Compound; Symmetry; Case; Theory; Nearest-neighbor N-B distance (charge state -1) [Å]; off-center displacement of N (charge state -1) [Å]
cubic BAs; F-43m; N on As's site; DD-RSH-CAM; 1.54; 0.50
boron carbide; Cm; N_C, Wyckoff 2a site, 4-fold coordinated by B, mean neighbour distance 1.56 Å; r2SCAN; 1.41; 0.63